HSE06 hybrid DFT gives a Ti interstitial (Tiᵢ) in monoclinic HfO₂ (μ_tot(q = +4) = 0 μB, μ_tot(q = +3) = 1 μB) (remark: such values missed their lab check) a Franck–Condon shift dFC in charge state +4, from the geometry of charge state +3 of 1.39 eV, a Huang–Rhys factor S for relaxation in charge state +4 from the geometry of charge state +3 of 39, an effective phonon energy ħΩ in charge state +4, along the +4/+3 configuration coordinate of 31 meV, a Franck–Condon shift dFC in charge state +3, from the geometry of charge state +4 of 1.29 eV, a Huang–Rhys factor S for relaxation in charge state +3 from the geometry of charge state +4 of 46 and an effective phonon energy ħΩ in charge state +3, along the +4/+3 configuration coordinate of 24 meV.

HSE06 hybrid DFT predicts that a C interstitial (Cᵢ) in alpha-quartz SiO₂ (μ_tot(q = +1) = 1 μB, μ_tot(q = 0) = 0 μB) (remark: one charge is never the lowest (negative U); the same atoms are lower as another defect; such values missed their lab check) has a Franck–Condon shift dFC in charge state +1, from the geometry of charge state 0 of 1.19 eV, a Huang–Rhys factor S for relaxation in charge state +1 from the geometry of charge state 0 of 19, an effective phonon energy ħΩ in charge state +1, along the +1/0 configuration coordinate of 53 meV, a Franck–Condon shift dFC in charge state 0, from the geometry of charge state +1 of 1.31 eV, a Huang–Rhys factor S for relaxation in charge state 0 from the geometry of charge state +1 of 19 and an effective phonon energy ħΩ in charge state 0, along the +1/0 configuration coordinate of 60 meV.